rev-vdW-DF2 predicts that 2H-WSe2 (-1.5% biaxial strain in the (0001) plane) has an energy relative to the unstrained cell of 6.752 meV/atom and a mean in-plane stress, positive in tension of -3.523 GPa.

MACE-MPA-0 (machine-learned potential) predicts that HfTi2SiO8 (C2/m) (+1% biaxial strain in the (001) plane) has an energy relative to the unstrained cell of 2.229 meV/atom and a mean in-plane stress, positive in tension of 3.434 GPa.

MEAM (force field) gives rock salt NbC (Fm-3m, cubic) (-2.4% biaxial strain in the (001) plane, other dimensions held) an energy relative to the unstrained cell of 36.47 meV/atom and a mean in-plane stress, positive in tension of -21.96 GPa.

PBE predicts that tetragonal LiCuIn2Se4 (I-4, tetragonal) (-2.4% biaxial strain in the (001) plane) has an energy relative to the unstrained cell of 4.666 meV/atom and a mean in-plane stress, positive in tension of -1.221 GPa.

PBEsol predicts that monoclinic ordered Ge0.75Si0.25 (C2/m, monoclinic) (-0.8% biaxial strain in the (100) plane) has an energy relative to the unstrained cell of 1.670 meV/atom and a mean in-plane stress, positive in tension of -1.488 GPa.

rigid-ion Morse (force field) gives orthorhombic ordered Ge0.5Si0.5O2 (P21212, orthorhombic) (-1.2% biaxial strain in the (100) plane) an energy relative to the unstrained cell of 4.830 meV/atom and a mean in-plane stress, positive in tension of -7.432 GPa.

PET-OMAD-S (machine-learned potential) predicts that rhombohedral YSc2In2N5 (R3m, rhombohedral) (-0.75% uniaxial strain along [11-20]) has an energy relative to the unstrained cell of 0.639 meV/atom and a uniaxial stress, positive in tension of -2.198 GPa.

PBEsol predicts that orthorhombic ordered InP0.5As0.5 (Pmm2, orthorhombic) (+1.5% biaxial strain in the (001) plane) has an energy relative to the unstrained cell of 2.757 meV/atom and a mean in-plane stress, positive in tension of 1.093 GPa.

SevenNet-l3i5 (machine-learned potential) gives RuOS (Pmn21) (-0.8% biaxial strain in the (001) plane) (remark: doubtful: it relaxed to a cell whose proportions differ from the given one's by over 8%) an energy relative to the unstrained cell of 0.685 meV/atom and a mean in-plane stress, positive in tension of -0.921 GPa.

PET-OMAD-S (machine-learned potential) gives tetragonal NbP (I41md, tetragonal) (-0.8% uniaxial strain along [110]) an energy relative to the unstrained cell of 1.094 meV/atom and a uniaxial stress, positive in tension of -2.739 GPa.

PBE predicts that orthorhombic ordered Zr0.25Ti0.75O2 (C222, orthorhombic) (+2% uniaxial strain along [001]) has an energy relative to the unstrained cell of 2.242 meV/atom and a uniaxial stress, positive in tension of 2.967 GPa.

SevenNet-0 (machine-learned potential) predicts that Sc2InGaO6 (R3) (-3% uniaxial strain along [0001]) has an energy relative to the unstrained cell of 5.598 meV/atom and a uniaxial stress, positive in tension of -4.983 GPa.

LDA gives wurtzite InSb (P63mc) (+3% biaxial strain in the (11-20) plane, other dimensions held) an energy relative to the unstrained cell of 19.15 meV/atom and a mean in-plane stress, positive in tension of 2.861 GPa.

CHGNet 0.3.0 (machine-learned potential) predicts that chalcopyrite CuInS2 (I-42d) (+1.5% uniaxial strain along [110]) has an energy relative to the unstrained cell of 0.369 meV/atom and a uniaxial stress, positive in tension of 0.345 GPa.

r2SCAN gives hexagonal ordered Sn0.5Ge0.5 (P63mc, hexagonal) (-0.8% uniaxial strain along [11-20]) an energy relative to the unstrained cell of 0.559 meV/atom and a uniaxial stress, positive in tension of -0.737 GPa.

PET-OMat-S (machine-learned potential) predicts that tetragonal ordered Sn0.1Si0.4Ge0.5 (I-4, tetragonal) (+2% uniaxial strain along [100], other dimensions held) has an energy relative to the unstrained cell of 3.282 meV/atom and a uniaxial stress, positive in tension of 2.259 GPa.

PET-OMAD-S (machine-learned potential) gives Mn6IrPd (P-6m2) (+0.8% uniaxial strain along [0001]) an energy relative to the unstrained cell of 0.906 meV/atom and a uniaxial stress, positive in tension of 3.231 GPa.

PBE predicts that tetragonal TiRuIrAl (P4mm, tetragonal) (-1.5% uniaxial strain along [001]) has an energy relative to the unstrained cell of 3.403 meV/atom and a uniaxial stress, positive in tension of -5.002 GPa.

PBEsol predicts that tetragonal PbSn4Se5 (I4/mmm, tetragonal) (-1.2% biaxial strain in the (001) plane) has an energy relative to the unstrained cell of 3.930 meV/atom and a mean in-plane stress, positive in tension of -1.984 GPa.

MACE-MPA-0 (machine-learned potential) predicts that L21 LaAg2In (+0.75% biaxial strain in the (110) plane) has an energy relative to the unstrained cell of 0.608 meV/atom and a mean in-plane stress, positive in tension of 0.530 GPa.

PET-OMat-S (machine-learned potential) gives trigonal LuYO3 (P3m1, trigonal) (+1% uniaxial strain along [11-20]) an energy relative to the unstrained cell of 0.159 meV/atom and a uniaxial stress, positive in tension of 0.446 GPa.

PET-MAD-S 1.6 (machine-learned potential) gives hexagonal Be5Sc (P6/mmm, hexagonal) (-1% biaxial strain in the (0001) plane) an energy relative to the unstrained cell of 1.713 meV/atom and a mean in-plane stress, positive in tension of -2.695 GPa.

non-SCC DFTB (tight binding) predicts that α-cristobalite SiO2 (P43212) (-1% uniaxial strain along [110]) has an energy relative to the unstrained cell of 0.259 meV/atom and a uniaxial stress, positive in tension of -0.603 GPa.

PBE gives monoclinic CoPd3Si4 (Pm, monoclinic) (-1.2% biaxial strain in the (001) plane) (remark: doubtful: it includes the strain energy of another functional's geometry) an energy relative to the unstrained cell of 8.630 meV/atom.